Simulation summary

At the r²SCAN level, an In atom (bonded to 6 O at 2.09 to 2.59 Å) in low-density non-crystalline InGaZnO4 (mass density 5.53 g/cm³) (defect-free, quenched sample 4) (remark: such values missed their lab check, which had only other elements; a learned potential made the glass) shows a quadrupole coupling C_Q of ¹¹⁵In of -189 MHz and a field-gradient asymmetry η of 0.38.